Calculated properties

amorphous HfO$_2$ with 6.7 OH/nm², MoCl5 adsorbed on a full inhibitor layer of butylphosphonic acid (bound by BuPO3H2 + OH* → PC4H10O3* + H2O; 3.3 per nm²), less one molecule per cell,, 1.19 nm² cell by HSE06-D3(BJ)//r2SCAN+rVV10 (remark: not checked against measurements; includes a rearrangement of the surface; one patch of a glass that a learned potential made) => molecular adsorption energy (negative if bound) -1.53 eV
bare TiN(100), MoCl5 adsorbed on a full inhibitor layer of HCOOH (bound by HCOOH → CHO2* + ½ H2; 5.6 per nm²), less one molecule per cell,, 1.78 nm² cell by r2SCAN+rVV10 (remark: not checked against measurements) => molecular adsorption energy (negative if bound) -2.97 eV
Ru(0001) (clean surface), tricarbonyl(trimethylenemethane)ruthenium adsorbed on a full inhibitor layer of benzaldehyde (bound by benzaldehyde → C7H5O* + ½ H2; 2.5 per nm²), less one molecule per cell,, 1.57 nm² cell by rev-vdW-DF2//r2SCAN+rVV10 (remark: not checked against measurements; it binds more strongly between the inhibitors) => molecular adsorption energy (negative if bound) -0.65 eV
amorphous Si$_3$N$_4$ surface with 4.3 F atoms and 4.3 NH groups per nm², HfCl4 adsorbed, 1.16 nm² cell by optB88-vdW//r2SCAN+rVV10 (remark: not checked against measurements; one patch of a glass that a learned potential made; the slab has a lower form) => molecular adsorption energy (negative if bound) -0.99 eV
amorphous SiO$_2$ with 4.1 OH/nm², bis(ethylbenzene)molybdenum adsorbed on a full inhibitor layer of (dimethylamino)trimethylsilane (bound by SiMe3(NMe2) + H* → SiC3H9* + C2H7N; 2.8 per nm²), less one molecule per cell,, 1.45 nm² cell by HSE06-D3(BJ)//r2SCAN+rVV10 (remark: not checked against measurements; one patch of a glass that a learned potential made; the slab has a lower form) => molecular adsorption energy (negative if bound) -0.94 eV
amorphous Al$_2$O$_3$ with 7.2 OH/nm², Mo(CO)6 adsorbed on a full inhibitor layer of bis(dimethylamino)dimethylsilane (bound by SiMe2(NMe2)2 + H* → SiC4H12N* + C2H7N; 1.8 per nm²), 1.11 nm² cell by ωB97M-V//r2SCAN+rVV10 (remark: not checked against measurements; one patch of a glass that a learned potential made; the slab has a lower form) => molecular adsorption energy (negative if bound) -0.58 eV
Si(100)-(2×1), with one OH and one H on each dimer, and every OH on the same side of the row, MoO2Cl2 adsorbed on a full inhibitor layer of (dimethylamino)trimethylsilane (bound by SiMe3(NMe2) + H* → SiC3H9* + C2H7N; 3.4 per nm²), 1.18 nm² cell by rev-vdW-DF2//r2SCAN+rVV10 (remark: not checked against measurements) => molecular adsorption energy (negative if bound) -0.29 eV
W(110) (clean surface), MoOCl4 adsorbed on a full inhibitor layer of acetylacetone (enol) (bound by Hacac → C5H7O2* + ½ H2; 2.7 per nm²), 1.48 nm² cell by r2SCAN+rVV10 (remark: not checked against measurements; the adsorbed precursor is ionized, so this holds only at about one per cell) => molecular adsorption energy (negative if bound) -1.81 eV
Ge(100)-(2×1) with H-Ge-Ge-H surface dimers (one H per dimer atom), SiH3Cl adsorbed, 1.28 nm² cell by optB88-vdW//r2SCAN+rVV10 (remark: not checked against measurements) => molecular adsorption energy (negative if bound) -0.33 eV
Mo(110) (clean surface), MoCl5 adsorbed on a full inhibitor layer of butylphosphonic acid (bound by BuPO3H2 → PC4H10O3* + ½ H2; 5.9 per nm²), 1.54 nm² cell by rev-vdW-DF2//r2SCAN+rVV10 (remark: not checked against measurements; the adsorbed precursor is ionized, so this holds only at about one per cell) => molecular adsorption energy (negative if bound) -1.32 eV
monoclinic ZrO$_2$($\bar{1}$11), hydroxylated (4.5 bridging OH per nm²), tetrakis(dimethylamido)hafnium adsorbed on a full inhibitor layer of butanethiol (bound by BuSH + OH* → C4H9S* + H2O; 3.0 per nm²), 1.33 nm² cell by HSE06-D3(BJ)//r2SCAN+rVV10 (remark: not checked against measurements) => molecular adsorption energy (negative if bound) -1.11 eV
Cu(111) (clean surface), trichloro(cyclopentadienyl)hafnium adsorbed on a full inhibitor layer of aniline (bound by aniline → C6H6N* + ½ H2; 5.4 per nm²), less one molecule per cell,, 1.48 nm² cell by optB88-vdW//r2SCAN+rVV10 (remark: not checked against measurements) => molecular adsorption energy (negative if bound) -0.73 eV